MACE-MPA-0 (machine-learned potential) run on InB3Sb4 (space group Cm) (remark: without LO-TO splitting) finished: highest zone-center phonon frequency = 466 cm-1
DFT-LDA run on InGa₂Al₂P₃Sb₂ (space group Cm, #8) (remark: doubtful: the gap is so narrow that the bands may be crossed or inverted) finished: computed band gap = 0.11 eV
DFT-LDA run on HfTi₅N₆ (space group P6̄m2, #187) (remark: doubtful: it includes the strain energy of another functional's geometry) finished: formation energy = -2.28 eV/atom
HSE run on Ra2AsI (space group R-3m), -2% uniaxial strain along [11-20] finished: computed band gap = 1.86 eV
r²SCAN run on Sc₂Ag₃ (space group I4/mmm, #139), under 7.5 GPa pressure finished: lowest optical phonon at the zone centre (negative if imaginary) = 101.7 cm⁻¹
r²SCAN run on LaScTa₂O₈ (space group C2, #5), ε_biax = -1% in the (100) plane finished: volume = 12.3 Å³/atom
PET-OMat-S (machine-learned potential) run on Ag₂CuRu (space group I4̄m2, #119) finished: volume = 15.4 Å³/atom
r²SCAN run on TaZrC2 (space group R3m) finished: resistivity from phonons at 300 K (in the basal plane) = 54.30 μΩ cm, resistivity from phonons at 300 K (along c) = 93.13 μΩ cm, electron-phonon coupling constant λ = 0.974, electrons' mean free path at 300 K = 2.132 nm